First-principles data

r2SCAN+rVV10 gives trigonal Cu3I3PtTe2 (P-3m1) a calculated Eg of 0.72 eV.